Q: What does PBEsol give for HfGeO₄ (space group P2₁2₁2) (remark: without LO-TO splitting)?
A: The highest Γ-point phonon frequency is 770 cm⁻¹.